DFT results

Zr in P63/mmc, B migration by the interstitial mechanism, in the fastest direction, within the (001) plane, under 1 bar each of B2H6 and H2, as if the solution stayed dilute and no compound formed by RPBE + harmonic transition-state theory on rescaled r²SCAN geometries and vibrations (remark: the same calculation in r2SCAN missed its lab check on diffusivities; beyond the dilute limit, so only a formal value) -> log₁₀ of the permeability Φ (atoms m⁻¹ s⁻¹) at 100 °C 17.1, log₁₀ of the permeability Φ (atoms m⁻¹ s⁻¹) at 400 °C 22.1, log₁₀ of the permeability Φ (atoms m⁻¹ s⁻¹) at 800 °C 24.5
short-circuited RuO2(100)/Hf0.5Zr0.5O2(001)/RuO2(100) capacitor with O-terminated electrodes and monoclinic P21/c Hf0.5Zr0.5O2, 8 cation planes thick, ordered alloy, clamped to the polar phase's lattice, twofold axis a along the polar phase's long axis, rutile RuO2 strained to fit the film, abrupt single-domain model by spin-polarized r²SCAN+rVV10 on geometries relaxed without spin (remark: not checked against measurements; an energy is sensitive to spin; the reference film became distorted at an interface) -> energy relative to the same capacitor with the film in the polar phase 19 meV per formula unit